Calculated properties

| formula | space group | functional | result |
|---|---|---|---|
| intermetallic MoRu<sub>2</sub> | P6<sub>3</sub>/mmc | r2SCAN | bare Drude plasma energy 4.01 eV; lowest of the three principal unscreened plasma energies 3.88 eV; energy of the lowest plasmon mode 10.59 eV; Q<sub>LSP</sub> (−ε′/ε″) at 633 nm 0.24; solar absorptance of an opaque sample 28 %; daylight transmittance of a 10 nm film 8 % |
| Y3Pd2Sn3 | P-62m | r2SCAN | bare Drude plasma energy 4.22 eV; lowest of the three principal unscreened plasma energies 3.24 eV; energy of the lowest plasmon mode 14.14 eV; Q<sub>LSP</sub> (−ε′/ε″) at 633 nm 0.21; solar absorptance of an opaque sample 39 %; daylight transmittance of a 10 nm film 30 % |
| hafnium zinc nitride Hf<sub>3</sub>Zn<sub>3</sub>N | Fd-3m | r2SCAN | bare Drude plasma energy 2.02 eV; energy of the lowest plasmon mode 16.26 eV; solar absorptance of an opaque sample 47 %; daylight transmittance of a 10 nm film 27 %; mean imaginary part of the interband dielectric function from 800 to 2500 nm 37 |
| MgCuAu4Al2 | R-3m, rhombohedral | r2SCAN | bare Drude plasma energy 8.29 eV; lowest of the three principal unscreened plasma energies 8.12 eV; energy of the lowest plasmon mode 14.93 eV; Q<sub>LSP</sub> (−ε′/ε″) at 633 nm 0.52; solar absorptance of an opaque sample 23 %; daylight transmittance of a 10 nm film 20 % |